Calculated properties

formula & space group & theory & calculated band gap [eV] \\
\hline
Be2Ge2As3P & C2 & DD-r²SCANH with spin-orbit coupling & 1.26 \\
cubic Ti$_8$ON$_7$ & Fm$\bar{3}$m, cubic & r²SCAN & 0.00 \\